{"formula": "Tl3At2Br", "sg": "Immm", "xc": "r²SCAN+rVV10", "field gradient Vzz (At) [×10²¹ V/m²]": 2.95, "field gradient's asymmetry (At)": 0.97, "field gradient Vzz (Br) [×10²¹ V/m²]": 2.05, "field gradient's asymmetry (Br)": 0.65, "quadrupole coupling size (Br) [MHz]": 15.3, "highest NQR line (Br) [MHz]": 8.18}